Simulation summary

Calculations on monoclinic ordered Hf0.75Ti0.25S2 (space group P2/m) (same cell size and shape as Hf3ZrS8) with WC (remark: doubtful) yield an electron effective mass of 0.75 electron masses. Calculations on trigonal lanthanum yttrium lutetium oxide (La2YLuO6) (space group P3m1) (-1.5% (0001) biaxial strain) with GGA-PBE (remark: doubtful) yield an electron effective mass of 1.19 electron masses. With GGA-PBEsol, we obtain for rhombohedral aluminum gallium oxide (AlGaO3) (space group R3c) (+0.5% uniaxial strain parallel to [0001]) an electron effective mass of 0.33 electron masses. With GGA-PBE, we obtain for AgSbTi2O6 (space group R3) an electron effective mass of 1.31 electron masses. With GGA-PBE, we obtain for monoclinic Au2AsPO8 (space group C2) an electron effective mass of 3.00 electron masses. With WC, we obtain for tetragonal strontium hafnium tin oxide (Sr3HfSnO7) (space group I4mm) an electron effective mass of 0.44 electron masses. With GGA-PBE, we obtain for triclinic ordered Si0.5Ge0.5O2 (space group P1) (under 2 GPa pressure) an electron effective mass of 0.78 electron masses. With GLLB-SC, we obtain for rhombohedral SrPbTiSnO6 (space group R3m) (+1.5% uniaxial strain parallel to [0001]) an electron effective mass of 0.49 electron masses. Calculations on monoclinic ruthenium oxide (RuO4) (space group C2/c) (-1.5% (100) biaxial strain) with r2SCAN+D3(BJ) yield an electron effective mass of 2.31 electron masses. Calculations on scheelite LaNbO4 ([110], [001] shear strain component = +3%) with GGA-PBE (remark: doubtful) yield an electron effective mass of 3.13 electron masses. Calculations on monoclinic tin tungsten oxide (SnWO5) (space group Pm) (+0.75% (010) biaxial strain) with GGA-PBE (remark: doubtful) yield an electron effective mass of 0.68 electron masses. Calculations on tetragonal ZrGeSi4N8 (space group I-4) with GGA-PBE yield an electron effective mass of 0.46 electron masses.